DFT results

crystal; case; method; remark; result
alpha-As₂Se₃; Sn substituting for Se (Sn_Se), occupying 4e with 2 As neighbours at an average 2.41 Å; DD-RSH-CAM; a charge may not be stable; "transition level above valence band (0/-1) 1.76 eV; transition level below conduction band (0/-1) 0.43 eV; transition level above valence band (-1/-2) 1.83 eV; transition level below conduction band (-1/-2) 0.36 eV"
otherwise H-covered Si(001)-2×1; band of the antisymmetric Si-Cl stretch of Cl bonded to Si (one mode per cell) at the reacting site after the step SiCl2(g) → SiCl2* (at the two atoms of one dimer (bare Ge and bare Ge)), 2.4 nm² cell; PBEsol; the product may have lower forms; harmonic wavenumber 555 cm-1